Computed values

| Compound | Symmetry | System | Functional | Computed electronic band gap [eV] |
|---|---|---|---|---|
| Ag4Au3In2 | C2/m | (100) surface plane, t_film = 8.8 Å | DFT-r2SCAN | 0.00 |
| AsCa2CdSb | Cmc21 | - | HSEsol | 1.26 |